According to rev-vdW-DF2//r2SCAN+rVV10, the reaction O-[C3H9Si]* + MoCl5 → O-MoCl4* + [C3H9Si]Cl at a full inhibitor layer of (dimethylamino)trimethylsilane (bound by SiMe3(NMe2) + H* → SiC3H9* + C2H7N; 2.7 per nm²), less one molecule per cell, on W native oxide, modeled as a-WO3 with 4.1 OH/nm² (slab cell with a surface area of 1.46 nm²) (remark: not checked against measurements; one patch of a glass that a learned potential made) has a reaction energy (from the separated reactants to the adsorbed products) of 0.24 eV.
At the transition-state theory on r2SCAN+rVV10 level, tetrakis(dimethylamido)hafnium adsorbed on a full inhibitor layer of aniline (bound by aniline + OH* → C6H6N* + H2O; 4.2 per nm²), less one molecule per cell, on amorphous HfO2 with 6.7 OH per nm² (1.19 nm² cell) (remark: not checked against measurements; one patch of a glass that a learned potential made; with estimated vibrations) shows a Arrhenius activation energy of molecular desorption (250 °C) of 0.82 eV, a log10 of the prefactor of molecular desorption in s⁻¹ (250 °C) of 19.1, a log10 of the rate constant of molecular desorption in s⁻¹ (150 °C) of 9.3, a log10 of the rate constant of molecular desorption in s⁻¹ (250 °C) of 11.2 and a log10 of the rate constant of molecular desorption in s⁻¹ (350 °C) of 12.5.
According to harmonic transition-state theory on r2SCAN+rVV10//rev-vdW-DF2, the elementary step *HCl → *Cl + *H on the Ni/Si-terminated (111) surface of NiSi (remark: the same calculation in rev-vdW-DF2 missed its lab check on barriers) has a log10 of the forward rate constant in s⁻¹ (200 °C) of 12.1, a log10 of the forward rate constant in s⁻¹ (300 °C) of 12.0, a log10 of the forward rate constant in s⁻¹ (400 °C) of 12.0, a log10 of the backward rate constant in s⁻¹ (300 °C, per site at unit coverages) of -5.6 and a log10 of the reaction probability per collision from the gas (300 °C) of -0.2.
At the HSE06 ΔSCF on r2SCAN+rVV10 geometries level, a C atom (in C2H6N; bonded to 3 H and N; one of 2 alike) of reacted SiMe2(NMe2)2 (split into C4H12NSi (on Al and N) and C2H6N (on Al)) on bare, unpassivated (10-10) AlN (surface coverage 1.08 nm⁻²) (remark: its lab check passed, but had no case like this; other products may be lower) shows a core-level C 1s binding energy (from the vacuum level of the adsorbate-free surface, calibrated to one measured line) of 290.16 eV.
According to RPBE, Cu_5 on TiN(111) whose next N layer is fully replaced by O (not reacted with the substrate) (remark: the same calculation in r2SCAN+rVV10 missed its lab check; an idealized termination; the flat form isn't level) has an energy of the heaped or upright form less the flat-lying form of -0.34 eV.
According to PBEsol, Gd,F-codoped t-HfO2 (P42/nmc) with 3.12% Gd on the cation sublattice and 1.56% F on the anion sublattice (zero stress, one Hf31GdO63F special quasirandom structure (SQS)) (remark: not checked against measurements; 4f levels left out) has a computed band gap (counting any defect levels) of 4.53 eV.
According to optB86b-vdW, a 5-layer stack of WS2 in AbA CaC AbA BcB CaC stacking (registry given bottom first, anions in caps) (remark: not checked against measurements) has a valence band maximum relative to the vacuum above of -5.418 eV and a conduction band minimum relative to the vacuum above of -4.330 eV.
According to r2SCAN, a Ga atom (bonded to 5 O; 3.43 Å from the defect) at interstitial H (charge -1; as H on metal; nearest metals Ga at 1.7 Å, In at 2.3 Å, Ga at 2.5 Å, Ga at 2.6 Å and Zn at 3.1 Å) in amorphous InGaZnO4 (cooled at 270 K/ps) (remark: not checked against measurements; a learned potential made the glass; usually not the lowest form at this charge; without the cell's charged background, about 0.2 eV higher per unit of positive charge; with the core hole its sign may differ) has an initial-state Ga 1s binding-energy shift (relative to its element's mean in the defect-free film) of -0.28 eV and an initial-state Ga 1s binding-energy shift (relative to the same atom without the defect) of 0.04 eV.
At the r2SCAN molecular dynamics level, one impact of a neutral 25 eV Ar atom on clean W(110) (incident along the normal, aimed at a point 0.1 Å from the middle of the widest gap between the top atoms, on a line that passes 1.57 Å from W at the top and 1.73 Å from W at the top, slab at 0 K) (remark: one trajectory, not a mean) shows a greatest depth of the Ar (below the host's highest atom, negative above it) of -0.32 Å, a closest approach of the projectile to any W atom of 1.76 Å and a greatest recoil energy of any of the slab's W atoms of 5.63 eV.
According to rev-vdW-DF2, the Ti(0001) slab with a single Cl-for-Ti substitution at 2.2 Å depth (relaxed Cl position: off-site) (remark: this method missed its lab check on pure metals; magnetic, but relaxed without spin; a whole plane shifted sideways, so it may depend on the slab's size; metastable, as a structure with a displaced host atom lies lower; reference state: a whole plane shifted sideways, so it may depend on the slab's size) has a segregation energy (from the like site 4.5 Å deep, negative if this site is favored) of -0.08 eV.
According to r2SCAN on r2SCAN+rVV10 geometries, an Al atom (in C4H10AlO; bonded to O and C, and to 2 O of the surface) of the adsorbed product of the step O-H* + AlMe2(OiPr) → O-AlMe(OiPr)* + CH4 on (101)-oriented α-cristobalite SiO2 with a single-silanol surface concentration of 4.9 × 10¹⁴ cm⁻² (surface coverage 0.61 nm⁻²) (remark: the product may have lower forms) has a Bader charge of Al (ground state) of 2.42 e, a Bader charge of Al (with the core hole, counting its charge) of 2.76 e and an adsorbate's gain of Bader electrons with the core hole (which overstates the charge transfer) of 0.24.
At the r2SCAN ΔSCF on r2SCAN+rVV10 geometries level, an N atom (in C2H6N; bonded to 2 C, and to Ti of the surface) of the adsorbed product of the step Hf(NMe2)4 → Hf(NMe2)3* + NMe2* on TiO2(110) (rutile, clean surface) (surface coverage 0.87 nm⁻²) (remark: not checked against measurements; the product may have lower forms) shows a core-level N 1s binding-energy shift (relative to N bonded to 2 C and Hf in gaseous Hf(NMe2)4) of 0.59 eV, an initial-state part of the N 1s shift (relative to N bonded to 2 C and Hf in gaseous Hf(NMe2)4) of 2.29 eV and a final-state (screening) part of the N 1s shift (relative to N bonded to 2 C and Hf in gaseous Hf(NMe2)4) of -1.70 eV.
At the HSE06 on r2SCAN geometries level, an O atom (neighbours In at 2.03 Å (which has 5 O), In at 2.08 Å (6 O), In at 2.13 Å (6 O); H at 2.20 Å; 2.2 Å from the defect) at interstitial H (charge 0; as H on metal; nearest metals In at 2.0 Å, In at 2.1 Å, Zn at 3.1 Å, In at 3.2 Å and In at 3.5 Å) in non-crystalline In-Zn oxide of metal composition In:Zn = 5:1 (remark: a learned potential made the glass; the structure isn't a minimum in HSE06; this form is never the stable one in HSE06) shows an isotropic ¹⁷O hyperfine coupling of -44.0 MHz, a principal ¹⁷O hyperfine value (smallest in size) of -10.0 MHz, a principal ¹⁷O hyperfine value (middle in size) of -11.0 MHz and a principal ¹⁷O hyperfine value (largest in size) of -112 MHz.
At the B2GP-PLYP-D3(BJ)//ωB97X-D3(BJ) level, the gas-phase dissociative electron attachment e⁻ + SnEt3 → SnEt2⁻ + C2H5 (remark: not checked against measurements) shows a thermochemical threshold energy at 0 K of 0.67 eV.
At the r2SCAN level, O_i in a-In-Ga-Zn-O (In:Ga:Zn = 1:2:1) (at a site where it rests at charge 0 as a peroxide ion, with O bonded to Ga at 1.91 Å, Zn at 1.94 Å, and O bonded to Ga at 1.87 Å) (remark: a learned potential made the glass; not checked against measurements, and a related check on crystals missed; one site in one model) shows a transition level above valence band (0/-2) of 0.66 eV.
At the r2SCAN-D4/SMD//B3LYP-D4 level, the aqueous cleavage of the Si-O bond of Si(CH3)(OH)2-OSiH3 (a cluster model of a low-k organosilicate) by OH⁻ with N(CH3)4⁺ (3 further explicit waters, etchant at 1 mol/L, its parts already together, associative path) (remark: this method missed its lab check) shows a Gibbs energy of the reactant complex relative to the separated reactants (25 °C) of -21.6 kJ/mol, a Gibbs energy of the first transition state relative to the separated reactants (Si-O forms, 25 °C) of 41.1 kJ/mol, a Gibbs energy of the intermediate relative to the separated reactants (adduct, 25 °C) of 28.1 kJ/mol, a Gibbs energy of the second transition state relative to the separated reactants (Si-O breaks, 25 °C) of 32.5 kJ/mol and a Gibbs energy of the product complex relative to the separated reactants (25 °C) of -32.4 kJ/mol.